Simulation summary

Q: What does LDA give for a (100) slab of Co2Pd6Ni in Fmmm (7.6 Å film)?
A: The density of states N(E) averaged over approximately EF ± 0.2 eV is 1.396 states/eV per atom, the near-EF spin polarization is -74.60 % and the largest single-site spin moment (m_max) is 2.107 μ_B.